DFT results

When interstitial Pt diffusion in zinc-blende boron arsenide (neutral) is calculated with DFT (r2SCAN) (remark: this method missed its lab check), the energy barrier for migration in three dimensions is 1.08 eV.
When interstitial Ti diffusion in 3C-silicon carbide (+4 charge state) is calculated with RPA+ on HSE06's orbitals (remark: this method missed its lab check), the energy barrier for migration in three dimensions is 3.64 eV.
We ran hybrid DFT (HSE06) on interstitial Zn diffusion in ordered zinc-blende GaInAs₂ (+2 charge state) and found that its migration barrier in the (0 0 1) plane is 0.72 eV.
We ran r²SCAN+rVV10 on a learned potential's paths on Cl vacancy hopping in potassium tetrachloroplatinate (P4/mmm, tetragonal) (ion charge: -1, path: the easiest) and found that its migration energy is 0.55 eV.
When Ge migration by the vacancy mechanism in HfGe2 (Cmcm) (path: the easiest) is calculated with r²SCAN on a learned potential's paths, the migration energy is 0.14 eV.
We ran hybrid DFT (HSE06) on interstitial Ta diffusion in ordered ferroelectric HZO (+5 charge state) (remark: The r2SCAN search in the smaller supercell gave a path whose top lies 0.3 eV above this path's highest saddle in that same cell; r2SCAN's barrier changed by -0.65 eV from the smaller supercell to the larger, so it may not be converged in the cell's size) and found that its ΔE_m ([1 0 -1] direction) is 2.62 eV.
We ran DFT (r2SCAN) on interstitial Fe diffusion in monoclinic zirconia (+3 charge state, unpaired electrons: 3) (remark: If the spin changes on the way, to 5 unpaired electrons, the barrier in r2SCAN could be as low as 2.87 eV; If the spin changes on the way, to 5 unpaired electrons, the barrier in HSE06 could be as low as 2.59 eV; this method missed its lab check) and found that its barrier height for migration in the [1 0 1] direction is 3.16 eV.
We ran RPA+ on r²SCAN's orbitals on Ge migration by the interstitial mechanism in GaN (wurtzite, charge +4) (remark: In r2SCAN a form with the displaced host atom further from the guest, or the host further rearranged, lies up to 0.5 eV below the lowest compact form; this method missed its lab check) and found that its migration barrier in the (0 0 1) plane is 1.92 eV.
When N migration by the vacancy mechanism in TiO2 (rutile, on O's site, paired with a vacancy of O, charge +1) is calculated with RPA+ on HSE06's orbitals (remark: The test that the top is a first-order saddle didn't settle; this method missed its lab check), the energy barrier for migration in three dimensions is 1.46 eV.
We ran HSE06 on a learned potential's paths on Cu migration by the vacancy mechanism in CuAu-ordered CuAlSe2 (P-4m2) (charge: 1, path: the easiest) and found that its migration energy is 0.57 eV.
We ran RPA+ on r²SCAN's orbitals on Hf migration by the interstitial mechanism in ZnSe (zinc-blende, charge +2) (remark: this method missed its lab check) and found that its energy barrier for migration in three dimensions is 0.65 eV.